Computed values

1. CuSe2Cl (space group P2_1/c, No. 14), 2D slab, 2 layers: DFT-LDA mean electron effective mass 1.22 electron masses
2. Al4AsSb3 (space group I-42m, No. 121): GGA-PBEsol mean electron effective mass 0.18 electron masses
3. MgBi2Te4 (space group R-3m): HISS (remark: doubtful) mean electron effective mass 0.16 electron masses
4. RbK5As2 (space group P3m1): HSEsol mean electron effective mass 0.14 electron masses